Computed values

| Formula | Symmetry | Case | Functional | Ionization potential (IP) [eV] |
|---|---|---|---|---|
| Na4TlI5 (100) surface | Immm | film thickness 9.1 Å | HSEsol | 5.62 |
| aluminum oxide (10-10) surface | P6_3/mmc | film thickness 5.2 Å | r2SCAN | 6.79 |
| Ti2GeO6 (110) surface | C2/c | film thickness 7.7 Å | HSEsol | 9.21 |
| BiSb3Te6 | Pm | two-dimensional structure, thickness of 2 layers | rev-vdW-DF2 | 5.01 |